Simulation summary

WC predicts that Ca2SnSe3 in P-3m1 has a hole mass (harmonic mean over directions) of 0.339 m_e.
HSE06 predicts that LuGaF6 in R-3 has a computed band gap of 8.78 eV.
PET-OMAD-S+D3(BJ) (machine-learned potential) gives LuGa4N5 in I4/m (remark: without LO-TO splitting) a highest zone-center phonon of 661 cm⁻¹.
HSEsol predicts that MoMnFeAl in P4mm (+3.6% biaxial strain in the (100) plane, other dimensions held) has a density of states within about 0.2 eV of the Fermi level of 0.209 states/eV per atom, a mean Fermi velocity of 3.742 10⁵ m/s, an energy relative to the unstrained cell of 53.46 meV/atom and a mean in-plane stress, positive in tension of 18.04 GPa.
rVV10 predicts that HfZrTiSSe5 in P1 has a volume of 24.4 Å³ per atom.
HSE12 predicts that Rh3PtAl4 in Pmmm (remark: without LO-TO splitting) has a highest zone-center phonon of 340 cm⁻¹.
PET-MAD-S 1.6 (machine-learned potential) gives NaCdIrH6 in F-43m a formation energy of -0.24 eV per atom.
PBEsol predicts that YPdCdGe2 in I-4m2 (remark: without LO-TO splitting) has a highest zone-center phonon of 284 cm⁻¹.
HSE06 gives TiRh2 in Cmmm a volume of 14.1 Å³ per atom.
HSE06 gives TiAu4 in I4/m a formation energy of -0.27 eV per atom.
HSEsol+SOC predicts that Lu2HfO5 in Cmcm has a computed band gap of 5.59 eV.
PBEsol gives Al2PAsO8 in Cmmm (at the lattice parameters of Al2PSbO8) (remark: doubtful) a static dielectric constant of 15.3.
PET-OMat-S (machine-learned potential) predicts that Ca2Os2SiGeC in Cm has a formation energy of -0.46 eV per atom.
PET-OMat-S (machine-learned potential) predicts that Cd4ZnS2Se3 in Imm2 has a volume of 27.0 Å³ per atom.
MACE-MPA-0+D3(BJ) (machine-learned potential) predicts that Ga3Al3Te2SeS3 in P31m has a bulk modulus of 20 GPa.
PET-MAD-S 1.6 (machine-learned potential) gives Mo6SiAs in Pm-3 (remark: without LO-TO splitting) a highest zone-center phonon of 312 cm⁻¹.
r2SCAN predicts that In4Ga3P7 in R3m has a volume of 23.4 Å³ per atom.
PET-OMAD-S (machine-learned potential) predicts that TiSi3O8 in Pmmm (remark: without LO-TO splitting) has a highest zone-center phonon of 908 cm⁻¹.
LDA predicts that Rb2MgCdAs2 in P-4m2 (remark: without LO-TO splitting) has a highest zone-center phonon of 268 cm⁻¹.
PBEsol predicts that CaZn3O4 in P-43m has a hole mass (harmonic mean over directions) of 0.882 m_e, a shear modulus (Hill average) of 28.57 GPa, a Young's modulus (Hill average) of 79.61 GPa, an elastic constant C11 of 146.3 GPa and an elastic constant C12 of 113.3 GPa.
PBEsol gives LaYTl2TeS3 in Pm an electron effective mass of 0.96 electron masses.
HSEsol predicts that AgPbBrCl2 in Pm has a volume of 32.5 Å³ per atom.
PET-MAD-S 1.6 (machine-learned potential) gives BaMgAsBr in P4/nmm (remark: without LO-TO splitting) a highest zone-center phonon of 278 cm⁻¹.
HSE06 predicts that Sc2AlN3 in I4/mmm (under uniaxial strain of +2.25% in the [001] direction) has a computed band gap of 1.39 eV.